First-principles data

| formula | system | functional | remark | isotropic part of the ²⁹Si hyperfine tensor [MHz] | anisotropic ²⁹Si hyperfine constant b (A∥ = a + 2b) [MHz] |
|---|---|---|---|---|---|
| 4H-carborundum | Mg_Si-B_Si, 4H polytype, charge -1, spin 1, on the quasi-cubic site of Si and the quasi-cubic site of Si, about C1 symmetry, nucleus: Si with 4 C at 1.88 to 1.90 Å, 1.88 Å from the atom with the most spin | r2SCAN on HSE06 geometries | the ground state is unsure; the isotropic part lacks core polarization | 15.9 | -0.51 |